DFT results

[r2SCAN+rVV10] hydroxylated monoclinic ZrO2(001) with 7.5 bridging OH/nm², reaction O-H* + AlMe2(OiPr) → O-AlMe(OiPr)* + CH4 (first ligand exchange), periodic surface cell, 1.07 nm²: ZPE(TS) − ZPE(adsorbed state) = -0.09 eV, change in the transition-state energy on including ZPE, versus separated reactants = -0.04 eV, change in the pre-reaction adsorption energy on including ZPE = 0.04 eV, zero-point energy correction to the reaction energy from the separated reactants to the separated products = 0.01 eV